First-principles data

Formula & Space group & Method & r2SCAN gap without SOC [eV] & experiment \\
\hline
Ra4SeTe3 & Cmmm, orthorhombic & DFT-r2SCAN & 2.22 & - \\
C15H14O5S & P-1, triclinic & DFT-r2SCAN & 2.73 & - \\
F3NbO & P-1, triclinic & DFT-r2SCAN & 4.38 & - \\
LiScPdGe & F-43m & DFT-r2SCAN & 0.68 & - \\
CuRbSe3Th & Cmcm, orthorhombic & DFT-r2SCAN & 1.96 & - \\
Bi2KMg2Rb & P4mm, tetragonal & DFT-r2SCAN & 0.94 & - \\
sillimanite-type FLiO4SZn & - & DFT-r2SCAN & 5.28 & - \\
CaCl6K2 & C2/m, monoclinic & DFT-r2SCAN & 3.04 & - \\
Br2Lu2O5Sr3 & I4/mmm, tetragonal & DFT-r2SCAN & 3.80 & - \\
SrSiAs2 & I-42d & DFT-r2SCAN & 1.11 & - \\
As3Ca3Ga & P63/m, hexagonal & DFT-r2SCAN & 1.42 & - \\
cubic perovskite HfO3Sr & - & DFT-r2SCAN & 4.37 & band gap = 6.1 eV (cubic perovskite) \\
BeHgTe2 & P-4m2, tetragonal & DFT-r2SCAN & 0.77 & - \\
LiS2Sb & R-3, rhombohedral & DFT-r2SCAN & 1.56 & - \\
LiNbRuSn & F-43m, cubic & DFT-r2SCAN & 0.63 & - \\
RbNaMg2As2 & P4mm & DFT-r2SCAN & 1.36 & - \\
C14H8CdN4O4 & P21/c & DFT-r2SCAN & 3.63 & - \\
FrK2Po4Ta & I-42m, tetragonal & DFT-r2SCAN & 1.23 & - \\
C4H16CaCl2N8O4 & P21/c & DFT-r2SCAN & 5.91 & - \\
MgO2Zn & P3m1, trigonal & DFT-r2SCAN & 2.49 & Mg0.5Zn0.5O (alloy): band gap = 4.5 eV (film, metastable solid solution) \\
Tl2SeCl2F4 & I4/mmm & DFT-r2SCAN & 2.83 & - \\
Li12N6U & R-3, rhombohedral & DFT-r2SCAN & 1.66 & - \\
antifluorite SiSr2 & - & DFT-r2SCAN & 0.54 & - \\
Ga4O9Sr3 & P-1, triclinic & DFT-r2SCAN & 3.55 & - \\